First-principles data

compound; space group; case; theory; energy in PBEsol above the mixture of its competing phases [meV per atom]
tetragonal CsRb₂HfF₇; #127; compare: mixture; PBEsol against the same mixture; 20